r²SCAN ΔSCF run on amorphous InGaZnO4, In atom (with a share of the trapped electrons; neighbours O at 2.08, 2.10 and 2.36 Å; nearest metal Zn at 2.93 Å; 3.27 Å from the defect) at an O vacancy holding one H (charge -1; as H on metal; the missing O was bonded to 2 In, 1 Ga and 1 Zn; nearest metals Zn at 1.6 Å, Ga at 2.2 Å, In at 2.4 Å, Ga at 3.1 Å and In at 3.3 Å) (remark: not checked against measurements; a learned potential made the glass; metals trap two of the electrons, and in HSE06 such forms are almost never as stable as charge +1; without the cell's charged background, about 0.2 eV higher per unit of positive charge) finished: In 3d core-level binding energy shift relative to the In average in the defect-free film = -0.23 eV